First-principles data

Formula	Space group	Functional	Remark	Magnetic moment per atom [μB per atom]
TiIrSb	P4/nmm	r2SCAN	-	0.0
Cr3Sr4O10	I4/mmm, No. 139	r2SCAN	-	0.0
BI3	P6_3/m, No. 176	rev-vdW-DF2	-	0.0
Zr5Sb4	P63/mcm	revTPSS	-	0.0
Hf2S3	C2/m, No. 12	r2SCAN	-	0.0
SrCu2Cd2	C2/m	r2SCAN	-	0.0
K2ZnO2	Ibam	r2SCAN	-	0.0
TiS	P-6m2, No. 187	r2SCAN	-	0.0
AlFeNaH6	P312, No. 149	r2SCAN	-	0.0
ZnLiCsO2	C2/c, No. 15	r2SCAN	-	0.0
Be17Ca12O29	F-43m, No. 216	r2SCAN	-	0.0
CaSiAs2	I-42d, No. 122	r2SCAN	-	0.0
Ti3Mn2Ag	P4/mmm	revTPSS	-	0.0
PdCs2As2	Cmcm, No. 63	r2SCAN+rVV10	the magnetic order is undecided	0.2
Cu2Ga2Te3Se	C2	HSE06+D3	-	0.0
D022-Al3Mg	-	r2SCAN	-	0.0